Simulation summary

Compound  Symmetry  System  Method  Remark  Result  lab value
PbBr<sub>2</sub>(100)/SrSe(100) heterojunction  -  -  r2SCAN+rVV10 with HSE06 band edges  -  valence band offset (film relative to the substrate) -0.962 eV; conduction band offset (film relative to the substrate) -0.388 eV  -
SnO(001)/Cu<sub>2</sub>ZnSnS<sub>4</sub>(001) heterojunction, fit 2  -  -  r2SCAN+rVV10 with HSE06 band edges  -  valence band offset (film relative to the substrate) 0.539 eV; conduction band offset (film relative to the substrate) -0.548 eV  -
cubic C(110) grown on Cu<sub>2</sub>GeS<sub>3</sub>(010)  -  -  r2SCAN+rVV10  -  shortest interfacial contact distance 1.83 Å  -
Hf<sub>2</sub>Si(101) grown on MgAg(100), fit 3  -  -  r2SCAN+rVV10  -  W<sub>sep</sub> 2.71 J m-2; shortest interfacial contact distance 2.44 Å; contact potential difference -0.727 eV  -
junction between SrTiO<sub>3</sub> and CaZr<sub>0.5</sub>Ti<sub>0.5</sub>O<sub>3</sub>, pseudomorphic on NaNbO<sub>3</sub>(001)  -  -  a dielectric-dependent hybrid + spin-orbit coupling  -  valence band offset (first layer relative to the second layer) 0.464 eV; calculated bandgap of the first layer 3.48 eV; calculated bandgap of the second layer 4.86 eV  -
NaHF<sub>2</sub>(11-20) grown on Si(110), fit 3  -  -  r2SCAN+rVV10  -  W<sub>sep</sub> 0.558 J m-2; shortest interfacial contact distance 1.74 Å; interfacial dipole energy -2.02 eV  -
Cu(111) grown on BaAu<sub>2</sub>O<sub>4</sub>(110)  -  -  r2SCAN+rVV10  -  shortest interfacial contact distance 1.89 Å; interfacial dipole energy 0.339 eV  -
KLaO<sub>2</sub>(0001)/CeO<sub>2</sub>(111) heterojunction  -  -  r2SCAN+rVV10 with HSE06 band edges  -  valence band offset (film relative to the substrate) 1.97 eV; conduction band offset (film relative to the substrate) 3.62 eV  -
ZrSi<sub>2</sub>(010) grown on LaPt<sub>2</sub>(100)  -  -  r2SCAN+rVV10  -  W<sub>sep</sub> 3.33 J m-2; shortest interfacial contact distance 2.38 Å; contact potential difference 1.44 eV  -
Rb<sub>2</sub>PtC<sub>2</sub>(10-10)/HfS<sub>2</sub>(0001) heterojunction  -  -  r2SCAN+rVV10 with HSE06 band edges  -  valence band offset (film relative to the substrate) 1.53 eV; conduction band offset (film relative to the substrate) 1.17 eV  -
BeSe(110)/SrTiO<sub>3</sub>(100) heterojunction  -  -  r2SCAN+rVV10 with HSE06 band edges  -  valence band offset (film relative to the substrate) 1.45 eV; conduction band offset (film relative to the substrate) 1.45 eV  -
AuRh on a-HfO<sub>2</sub>  -  -  r2SCAN meta-GGA  a learned potential made the glass  Φ<sub>m</sub> of the separated electrode 5.01 eV; work of adhesion W<sub>ad</sub> for rigid separation 0.816 J m-2  -
SrTiO<sub>3</sub>(110)/Si(110) heterojunction, fit 3  -  -  r2SCAN+rVV10 with HSE06 band edges  -  valence band offset (film relative to the substrate) -2.54 eV; conduction band offset (film relative to the substrate) -0.321 eV  the interface of Si with SrTiO3: valence band offset 2 eV (Si's edge is the higher, film, epitaxial SrTiO3 on n-type Si(001), XPS), conduction band offset 0 eV (in size, photoemission)
junction between ZnSe and Hg<sub>0.4375</sub>Zn<sub>0.5625</sub>S, pseudomorphic on GaAs(001)  -  -  HSE06 + spin-orbit coupling  -  conduction band offset (second layer relative to the first layer) -0.892 eV; valence band offset (first layer relative to the second layer) 0.287 eV; calculated bandgap of the first layer 2.32 eV; calculated bandgap of the second layer 1.71 eV  -
PrBr<sub>3</sub>(10-11) grown on CaMg<sub>2</sub>N<sub>2</sub>(0001), fit 2  -  -  r2SCAN+rVV10  -  W<sub>sep</sub> 0.244 J m-2; shortest interfacial contact distance 2.86 Å; interfacial dipole energy 0.289 eV  -
Fd-3m Mg2GeO4(110) on R-3m NaErS2(10-14)  -  -  r2SCAN+rVV10 with HSE06 band edges  4f levels left out  valence band offset (film relative to the substrate) -2.61 eV; conduction band offset (film relative to the substrate) -0.503 eV  -
junction between In<sub>0.125</sub>Ga<sub>0.875</sub>N and Al<sub>0.4375</sub>Ga<sub>0.5625</sub>N, pseudomorphic on GaN(10−10)  -  -  HSE06 + spin-orbit coupling  -  conduction band offset (second layer relative to the first layer) 0.727 eV; calculated bandgap of the first layer 2.77 eV; calculated bandgap of the second layer 3.91 eV  -
La<sub>4</sub>Ti<sub>3</sub>O<sub>12</sub>(10-14) grown on Cu<sub>2</sub>ZnSnS<sub>4</sub>(100)  -  -  r2SCAN+rVV10  -  shortest interfacial contact distance 1.89 Å  -
Fe<sub>5</sub>SiB<sub>2</sub>  I4/mcm  (102) slab  r2SCAN meta-GGA  -  specific surface energy 2.35 J m-2  -
Ag(111) grown on Nb<sub>2</sub>AlC(0001)  -  -  r2SCAN+rVV10  -  W<sub>sep</sub> 3.22 J m-2; shortest interfacial contact distance 2.70 Å; contact potential difference -0.425 eV  -
F-43m GaAs(111)A on P63/m PrBr3(10-10), fit 2  -  -  r2SCAN+rVV10  -  shortest interfacial contact distance 2.90 Å  -
Si<sub>2</sub>CN<sub>4</sub>(100) grown on AgInSe<sub>2</sub>(110)  -  -  r2SCAN+rVV10  -  W<sub>sep</sub> 0.804 J m-2; shortest interfacial contact distance 1.89 Å; interfacial dipole energy 0.718 eV  -
Fm-3m Cu(110) on R3m InSe(0001), fit 2  -  -  r2SCAN+rVV10  -  shortest interfacial contact distance 2.37 Å; interfacial dipole energy 0.211 eV  -
Pb(111)/single-layer InSe junction  -  -  r2SCAN+rVV10  -  work of adhesion W<sub>adh</sub> for rigid separation 0.352 J m-2; interfacial separation d<sub>int</sub> 3.32 Å; WF of the contact 3.79 eV; change in E<sub>vac</sub> after adding the 2D layer 0.388 eV  -